Computed values

Crystal & Space group & Case & Method & Remark & DOS within ~0.4 eV of E$_{F}$ [states/eV per atom] \\
\hline
Sn$_{5}$Ge$_{2}$Si$_{5}$ & No. 6 & - & optPBE-vdW & doubtful & 0.108 \\
Zr$_{3}$Pd$_{5}$ & No. 123 & - & r²SCAN+SOC & - & 0.551 \\
Ba$_{3}$LaO$_{4}$ & No. 12 & neutral missing oxygen atom (v$_{O}$) (next to 5 Ba and 1 La), supercell of 32 atoms & OFR2 & - & 0.338 \\
Ba$_{2}$IrO$_{4}$ & No. 139 & - & MS-B86bl & - & 0.457 \\
AuCu$_{5}$Sn$_{6}$ & No. 148 & substitutional arsenic on the tin site (As$_{Sn}$), site fraction 1/12 & N12 & - & 0.350 \\
La$_{2}$CoZnBi & No. 123 & neutral zinc on the bismuth site (Zn$_{Bi}$), supercell of 30 atoms & r2SCAN meta-GGA & - & 0.463 \\
Y$_{2}$ScCu$_{3}$ & No. 123 & - & r2SCAN meta-GGA & - & 0.672 \\
PdAu & C2/m & Zn substituting for Au, 1 in 18 & MS-B86bl & - & 0.898 \\
Ta$_{2}$Ru$_{5}$Al$_{3}$ & No. 2 & substitutional mercury on the aluminum site (Hg$_{Al}$) (site 1 of 2), site fraction 1/9 & HISS & - & 0.293 \\
Ge$_{4}$SiC & No. 119 & neutral silicon on the germanium site (Si$_{Ge}$) (next to 2 Ge and 2 Si), supercell of 30 atoms & r2SCAN meta-GGA & - & 0.062 \\
Ag11CuSn3Sb & Pmm2 & neutral Ag vacancy (site 2 of 6), 32-atom cell & DFT-LDA & - & 0.274 \\
VCo3 & Pm-3m & As substituting for Co, 1 in 24 & r2SCAN meta-GGA & - & 0.766 \\